Computed values

At the r2SCAN level, a (201) slab of orthorhombic CaGe2O5 (O termination above O and CaGe2O2, from the bulk band edges) shows an EA of 3.27 eV.
At the HSE06 level, a (001) slab of BaN6 (P21/m, No. 11) (N termination above N, N and Ba, from the bulk band edges) shows an EA of 1.60 eV.